bare (0001) face of ruthenium, triisobutylaluminium adsorbed on a full inhibitor layer of butanethiol (bound by BuSH → C4H9S* + ½ H2; 5.7 per nm²), less one molecule per cell,, slab cell with a surface area of 1.57 nm² | rev-vdW-DF2//r2SCAN+rVV10 (remark: not checked against measurements) | adsorption energy for molecular (undissociated) adsorption, negative if favorable: -0.69 eV
amorphous HfO<sub>2</sub> with 6.7 OH/nm², reaction O-H* + HfCp(OMe)3 → O-Hf(C5H5)(OMe)2* + MeOH (HfCp(OMe)3 = (cyclopentadienyl)trimethoxohafnium) at a full inhibitor layer of acetic acid (bound by AcOH + OH* → C2H3O2* + H2O; 6.7 per nm²), less one molecule per cell,, A = 1.19 nm², P = 10 Pa | transition-state theory on ωB97M-V//r2SCAN+rVV10 (remark: not checked against measurements; a spectator ligand has slipped on or left its metal; an unconfirmed saddle; one patch of a glass that a learned potential made; other bonds change too; with estimated vibrations) | log10 of net reaction events per site per second at 150 °C, disregarding competing reactions: -1.8 | log10 of net reaction events per site per second at 250 °C, disregarding competing reactions: -2.9 | log10 of net reaction events per site per second at 350 °C, disregarding competing reactions: -3.6
bare TiN(100), Mo(CO)6 adsorbed on a full inhibitor layer of methanethiol (bound by MeSH → CH3S* + ½ H2; 6.2 per nm²), less one molecule per cell,, 1.78 nm² cell | optB88-vdW//r2SCAN+rVV10 (remark: not checked against measurements) | adsorption energy for molecular (undissociated) adsorption, negative if favorable: -0.49 eV
dehydrated a-SiO<sub>2</sub> (1.4 free OH nm⁻², strained and exposed Si), HfCl4 adsorbed on a full inhibitor layer of (dimethylamino)trimethylsilane (bound by SiMe3(NMe2) → SiC3H9* + C2H6N*; 0.7 per nm²), slab cell with a surface area of 1.45 nm² | optB88-vdW//r2SCAN+rVV10 (remark: not checked against measurements; one patch of a glass that a learned potential made; the slab has a lower form) | adsorption energy for molecular (undissociated) adsorption, negative if favorable: -1.04 eV
bare (111) face of copper, HfCl4 adsorbed on a full inhibitor layer of butyltrihydroxysilane (bound by Si(nBu)(OH)3 → SiC4H11O3* + ½ H2; 5.4 per nm²), slab cell with a surface area of 1.48 nm² | r2SCAN+rVV10 (remark: the reference layer relaxed to a lower form) | smallest separation between an Hf atom of the molecule and an H atom of an inhibitor: 3.16 Å | z(Hf, precursor) − z(top heavy atom, undisturbed layer): 3.1 Å | net charge of the adsorbed molecule by Bader charge analysis: 0.01 e
bare (110) face of tungsten, (cyclopentadienyl)tris(dimethylamido)hafnium adsorbed on a full inhibitor layer of butanethiol (bound by BuSH → C4H9S* + ½ H2; 6.1 per nm²), slab cell with a surface area of 1.48 nm² | transition-state theory on optB88-vdW//r2SCAN+rVV10 (remark: not checked against measurements; with estimated vibrations) | log10(k<sub>des</sub>/s⁻¹) for molecular desorption at 150 °C: 11.8
amorphous Al2O3 with 7.2 F per nm², reaction F* + Hf(MeCp)2Me(OMe) → OMe* + Hf(MeCp)2MeF (Hf(MeCp)2Me(OMe) = methoxo(methyl)bis(methylcyclopentadienyl)hafnium), 2.22 nm² cell, gas at 10 Pa | transition-state theory on ωB97M-V//r2SCAN+rVV10 (remark: not checked against measurements; one patch of a glass that a learned potential made; the slab has a lower form) | k<sub>B</sub> T² d ln k<sub>des</sub>/dT for the gaseous product at 250 °C: 1.31 eV | decadic logarithm of the rate constant for release of the gaseous product from the surface in s⁻¹ at 250 °C: 6.6
O-precovered Mo(110) (θ = 0.5 ML, threefold hollows, 2×1 structure), reaction Ru(EtCp)2 → C14H17Ru* + H* (by C-H scission, with the H going to the surface's O; Ru(EtCp)2 = bis(ethylcyclopentadienyl)ruthenium), A = 1.12 nm², P = 10 Pa | transition-state theory on optB88-vdW//r2SCAN+rVV10 (remark: r2SCAN+rVV10 missed its lab check on sticking probabilities; crowded by its periodic images; the product can fall back, so it assumes a further step that takes 1 s; with estimated vibrations) | log10 of net reaction events per site per second at 150 °C, disregarding competing reactions: -3.6 | log10 of net reaction events per site per second at 250 °C, disregarding competing reactions: -5.5 | log10 of net reaction events per site per second at 350 °C, disregarding competing reactions: -6.9 | log10 of net reaction events per site per second at 450 °C, disregarding competing reactions: -7.9
bare Cu(111) versus β-Si3N4(0001) with 6.0 OH and 6.0 NH per nm², initial uptake of dimethylbis(methylcyclopentadienyl)hafnium with no inhibitor, precursor at 10 Pa | transition-state theory on r2SCAN+rVV10 (no better than guessing on published processes) (remark: this method missed its lab check on sticking probabilities; first steps on ideal surfaces, not a film's selectivity; the limits are for a further step that takes 1 s or no time; the slab has a lower form; this approach missed its lab check on selectivity; uptake on Cu(111) may be too high) | lower limit of log10 of the uptake rate on Cu(111) over that on hydroxylated Si<sub>3</sub>N<sub>4</sub> at 150 °C: -2.0 | lower limit of log10 of the uptake rate on Cu(111) over that on hydroxylated Si<sub>3</sub>N<sub>4</sub> at 250 °C: -1.4 | lower limit of log10 of the uptake rate on Cu(111) over that on hydroxylated Si<sub>3</sub>N<sub>4</sub> at 350 °C: -1.0 | upper bound on log10 of the Cu(111):hydroxylated Si<sub>3</sub>N<sub>4</sub> uptake-rate ratio at 150 °C: 2.6 | upper bound on log10 of the Cu(111):hydroxylated Si<sub>3</sub>N<sub>4</sub> uptake-rate ratio at 250 °C: 1.1 | upper bound on log10 of the Cu(111):hydroxylated Si<sub>3</sub>N<sub>4</sub> uptake-rate ratio at 350 °C: 0.8